Computed values

HSE06 run on ZrHfO4 in Pc, complex formed by a Si dopant on a Hf site and an Al dopant on a Zr site, long-range-ordered alloy (remark: the host may rearrange around Al_Zr–Si_Hf(+2); shallow levels aren't counted) finished: highest stable charge state = 2 e